First-principles data

Crystal & Space group & Method & Result \\
\hline
Ca2Ga & P-62m & r²SCAN & resistivity times mean free path along worst axis 76.2 ×10⁻¹⁶ Ω m² \\
orthorhombic MoNb2Zr & Immm, orthorhombic & r²SCAN & resistivity times mean free path along worst axis 9.91 ×10⁻¹⁶ Ω m² \\
orthorhombic Ni2NbB4 & Immm, orthorhombic & r²SCAN & resistivity times mean free path along worst axis 27.8 ×10⁻¹⁶ Ω m² \\
monoclinic FeTi2Ge2 & C2/m, monoclinic & r²SCAN & resistivity times mean free path along worst axis 35.5 ×10⁻¹⁶ Ω m² \\
monoclinic AlGaTi4 & C2/m, monoclinic & r²SCAN & resistivity times mean free path along worst axis 35.3 ×10⁻¹⁶ Ω m² \\
rhombohedral Fe6V7 & R-3m, rhombohedral & r²SCAN & resistivity times mean free path along worst axis 16.0 ×10⁻¹⁶ Ω m²; spin polarisation of current 2 % \\
orthorhombic Sc2SiAs & Cmcm, orthorhombic & r²SCAN & resistivity times mean free path along worst axis 44.2 ×10⁻¹⁶ Ω m² \\
hexagonal Al3Ni2Y & P6/mmm, hexagonal & r²SCAN & resistivity times mean free path along worst axis 13.3 ×10⁻¹⁶ Ω m² \\